Simulation summary

Q: What does r2SCAN+rVV10 give for the band of the Si-O stretch of OH bonded to Si (mixed with the motion of the slab's own bonds; 3 modes per cell) at the reacting site after the step Y-O-H* + HfCl4 → Y-O-HfCl3* + HCl (earlier: YCp3 binds at O-H and loses Cp as CpH, then H2O replaces the grafted group's Cp with OH, releasing CpH (twice)) on α-cristobalite SiO2(101) with 4.9 single silanols per nm² (1.6 nm² cell) (remark: one OH had gained or lost an atom beforehand, which the equation doesn't show; the product may have lower forms)?
A: The d_avg of the bonds involved in the stretching mode is 1.632 Å, the longitudinal interatomic force constant (Cartesian IFC) of the bond is 26.1 eV/Å² and the participation of the named motion in the band is 61 %.

Q: What does PBEsol give for the band of the O-H stretch of hydrogen-bonded OH bonded to two Hf (one mode per cell) at the reacting site before the step O-H* + Ru(EtCp)(dmpd) → O-Ru(EtCp)* + Hdmpd (dmpd = 2,4-dimethylpentadienyl) on OH-covered monoclinic HfO2(-111) (2.3 terminal OH nm⁻², 2.3 bridging OH nm⁻²) (1.3 nm² per periodic cell)?
A: The d_avg of the bonds involved in the stretching mode is 1.030 Å.

Task: estimate the PBEsol result for the band of the Si-O stretch of O bonded to Ga and Si (mixed with the scissor of SiH2 bonded to two O; one mode per cell) at the reacting site after the step O-SiH3* + H2O → O-SiH2(OH)* + H2 (earlier: SiH3(NiPr2) binds at O-H and loses NiPr2 as HNiPr2) on amorphous InGaZnO4 slab bearing 6.9 OH per square nanometer of surface (1.2 nm² per periodic cell) (remark: one small patch, and a learned potential made the glass; the product may have lower forms).
Answer: d_avg of the bonds involved in the stretching mode 1.631 Å

Task: estimate the PBEsol result for the band of the N-H stretch of hydrogen-bonded NH2 bonded to Si (the lower in wavenumber of 2 such; one mode per cell) at the reacting site after the step N-Hf(NH2)(NMe2)2* + NH3 → N-Hf(NH2)2(NMe2)* + HNMe2 (earlier: Hf(NMe2)4 binds at N-H and loses NMe2 as HNMe2, then NH3 replaces the grafted group's NMe2 with NH2, releasing HNMe2) on β-Si3N4(0001) with NH2 and NH coverages of 6.0 and 6.0 nm⁻² (1.5 nm² per periodic cell) (remark: another conformer than in r2SCAN+rVV10; the product may have lower forms).
Answer: d_avg of the bonds involved in the stretching mode 1.040 Å